At the PET-OMAD-S (machine-learned potential) level, Y4Ir7Pb6 (space group Im-3m) shows a lowest optical phonon at the zone centre (negative if imaginary) of 21.93 cm⁻¹.

According to hybrid DFT (HSE06), SrPbLa2CoTe2O12 (space group R3) has a mean electron mass of 0.72 m_e.

At the r2SCAN+rVV10 level, C16H8Se3 (space group P2_12_12_1) shows a mean electron mass of 2.97 m_e.

At the DFT (LDA) level, Ni3AgSb2Bi (space group Cm) (uniaxial strain ε = +0.75% along [001]) shows a calculated band gap of 0.00 eV.

According to DFT-PBEsol, Ca2NiPdO6 (space group R-3) (R-3 site ordering, fraction of unlike pairs = 100%) (remark: doubtful) has a mean electron mass of 3.79 m_e.

At the DFT-PBEsol level, GaAl4PAs4 (space group Imm2) shows a hole mass (harmonic mean over directions) of 0.228 m_e.

At the DFT-PBEsol level, Ti2Cu3 (space group I4/mmm) (+1% (001) biaxial strain) shows a strain normal to the (001) plane of -1.328 %.

According to hybrid DFT (HSE06), CaSiP2O8 (space group C2/c) (uniaxial strain ε = -2.4% along [001]) has a calculated smallest direct gap of 8.010 eV.

According to PET-OMAD-S (machine-learned potential), Ba2Ag4Sn3P (space group P-4m2) (remark: without LO-TO splitting) has a top optical phonon of 171 cm-1.

At the rVV10 level, C6H14P4O4Te2 (space group P-1) (+1.2% (001) biaxial strain) shows a lattice constant a of 6.002 Å, a lattice constant b of 7.695 Å, a lattice constant c of 10.02 Å, a density of 2.111 g/cm³, a mean distance to the nearest neighbour of 1.370 Å and a shortest distance from Te to its first shell of neighbours of 2.050 Å.

At the PBEsol+DMFT level, TaFe2B4 (space group Immm) shows a largest lasting moment of a d shell in the paramagnet of 0.712 μB, a largest instantaneous moment of a d shell of 1.824 μB and a mass enhancement of the quasiparticles of 2.016.

At the CHGNet 0.3.0+D3(BJ) (machine-learned potential) level, layered hexagonal MgMoN2 (+3% biaxial strain in (0001), no Poisson relaxation) shows an energy relative to the unstrained cell of 28.61 meV/atom and a mean in-plane stress, positive in tension of 14.44 GPa.

At the DFT-PBEsol level, ZrHf2S (space group Cmcm) shows an energy of formation of -0.86 eV/atom.

According to DFT (LDA), Pb3Cd2S5 (space group I4/mmm) (-1.5% (100) biaxial strain) (remark: doubtful) has a mean electron mass of 0.23 m_e.

According to DFT (LDA), YCrRh6 (space group P4/mmm) has a volume of 14.1 Å³/atom.

According to DFT (r2SCAN), Ta3Al4 (space group Immm) has a density of 9.464 g/cm³, a mean distance to the nearest neighbour of 2.637 Å, a lattice constant a of 2.846 Å, a lattice constant b of 4.440 Å, a lattice constant c of 18.07 Å and a mean distance from the Al site to its first shell of neighbours of 2.571 Å.